Simulation summary

With LDA, we obtain for the neutral mercury vacancy (VHg) in Na2HgBr4 in #65 (28-atom simulation cell) a total spin magnetic moment of the cell of 1.998 Bohr magnetons and a max. atomic spin moment ms of 0.221 Bohr magnetons.
Calculations on Ir substituting for Mg in wurtzite MgSe in P63mc (4.17% Ir) with LDA yield a total spin magnetic moment of the cell of 3 Bohr magnetons and a max. atomic spin moment ms of 1.782 Bohr magnetons.
With MACE-MPA-0 (machine-learned potential), we obtain for a (110)-oriented surface of Pb3Sn3SeTe5 in #10 (t_film = 3.9 Å) a surface energy per unit area of 0.32 J/m2.
With r²SCAN, we obtain for a (110)-oriented surface of NiFe in #141 (t_film = 9.9 Å) a surface energy per unit area of 2.44 J/m2.
Calculations on S substituting for O (site 1 of 3) in CaV2O6 in C2/m (1 in 36) with DD-r²SCANH yield a calculated width of the largest electronic gap close to EF of 4.325 eV and a calculated electronic gap between occupied and empty levels of 4.325 eV.
With HSE06, we obtain for molybdenum incorporated on the titanium sublattice (MoTi) in Ti2AlSn in #123 (on 1 of 16 sublattice sites) a D(E) averaged from about 0.4 eV below to about 0.4 eV above EF of 0.473 states/eV per atom.
Calculations on mercury incorporated on the copper sublattice (HgCu) in Cu2ZnSiSe3Te in #8 (on 1 of 8 sublattice sites) with r²SCAN (remark: doubtful) yield a ΔE_sub of 1.43 eV.
Calculations on a neutral Zn vacancy in Sr2ZnGeN in P-1 (30-atom cell, from the pure elements) with HSE06 (remark: doubtful: it includes the strain energy of another functional's geometry) yield a defect formation enthalpy ΔHf of -0.64 eV.
Calculations on Mg2ZrTiN4 in #10 with HSE06 yield a calculated width of the largest electronic gap close to EF of 1.593 eV and a calculated electronic gap between occupied and empty levels of 1.593 eV.
With r²SCAN+SOC, we obtain for the neutral aluminum vacancy (VAl) in Hf2Zr2Al3 in #65 (28-atom host supercell, chemical potentials taken from the elemental phases) (remark: doubtful: it includes the strain energy of another functional's geometry) a defect formation enthalpy ΔHf of 3.11 eV.
Calculations on the (110) surface of Rh2ZnGe in Fm-3m (10.6 Å film) with r²SCAN+D3(BJ)-ATM yield an electron work function of 4.88 eV.
Calculations on Ti4VBi2 in #140 with PBEsol yield a ΔEf of -0.22 eV/atom.
Calculations on titanium incorporated on the cobalt sublattice (TiCo) in Mn2CoGa in #216 (on 1 of 8 sublattice sites) with r²SCAN (remark: doubtful) yield a lattice parameter a of 5.924 Å, an average distance from the impurity site to the 8 nearest atoms of 2.662 Å and a change in cell volume per atom of 1.614 %.
With MS-B86bl, we obtain for a (100)-oriented surface of In2AlAsSb2 in #119 (t_film = 6.6 Å) an ionization potential (IP) of 4.67 eV.
Calculations on Fe3In2Si3 in #2 with MS2 yield a calculated band gap of 0.37 eV.
Calculations on a neutral Ga vacancy in InGaAl2P4 in R3m (32-atom cell) with r²SCAN (remark: doubtful: the moment doesn't fit the electron count, so bands are partly filled on this k-mesh) yield a total spin magnetic moment of the cell of 1.224 Bohr magnetons and a max. atomic spin moment ms of 0.290 Bohr magnetons.
Calculations on TmZnSn2 in #129 with r²SCAN yield a cell volume per atom of 23.2 Å³/atom.
With PBEsol, we obtain for Sc2Ti3Mn3P4 in #25 a cell volume per atom of 14.0 Å³/atom.
When undoped Ag2CO3 (monoclinic, P21/m) is measured, the band gap is 2.5 eV. Calculations on zinc incorporated on the carbon sublattice (ZnC) in silver(I) carbonate in #11 (on 1 of 6 sublattice sites) with r²SCAN yield a calculated width of the largest electronic gap close to EF of 0.688 eV and a calculated electronic gap between occupied and empty levels of 0.000 eV.
Calculations on the neutral rhodium vacancy (VRh) (6-fold site) in Lu4Rh7Ge6 in #229 (34-atom host supercell, chemical potentials taken from the elemental phases) with HSE06 (remark: doubtful: it includes the strain energy of another functional's geometry) yield a defect formation enthalpy ΔHf of 4.20 eV.
Calculations on rhenium incorporated on the hafnium sublattice (ReHf) in dihafnium sulfide in #194 (on 1 of 16 sublattice sites) with HSE06 yield a ΔE_sub of 2.05 eV.
Calculations on a (100)-oriented surface of CaZrV2O8 in #119 (t_film = 7.0 Å) with HSE06 yield an ionization potential (IP) of 8.53 eV.
Calculations on a two-dimensional structure of La2PbI2 in #164 (layer count 3) with rVV10 yield a cleavage energy Ecl of 0.26 J/m2.
With r²SCAN+D3(BJ), we obtain for bismuth incorporated on the magnesium sublattice (BiMg) in geikielite (magnesium metatitanate) in #148 (on 1 of 8 sublattice sites) a total spin magnetic moment of the cell of 1 Bohr magnetons and a max. atomic spin moment ms of 0.409 Bohr magnetons.